Computed values

Calculations on niobium at the gallium position in gallium nitride (GaN) (0 charge state, spin-1, near-C_3v symmetry) with PBEsol on HSE06 geometries yield a summed spin population Σρ(Ga) of 0.25 electrons, a summed spin population Σρ(N) of 0.41 electrons and a summed spin population Σρ(Nb) of 1.33 electrons.